Computed values

With r2SCAN, we obtain for the Σ5 (001) twist grain boundary in bcc Mo a minimum Mo-Mo distance of 2.51 Å.